Computed values

monoclinic HfO2 (space group P21/c, no. 14), H_i defect, charge 0, spin 1/2, about C1 symmetry, nucleus: Hf with 7 O at 2.04 to 2.25 Å, 4.29 Å from the atom with the most spin
functional: PBEsol on HSE06 geometries
remark: this charge is never the stable one; the isotropic part lacks core polarization
isotropic ¹⁷⁷Hf hyperfine coupling a: 18.4 MHz
axial ¹⁷⁷Hf hyperfine coupling b (A∥ = a + 2b): 1.29 MHz